BaTe4O9 (C2/c, no. 15) by r2SCAN -> theoretical E_g^dir 3.65 eV, theoretical fundamental gap including spin–orbit effects 3.47 eV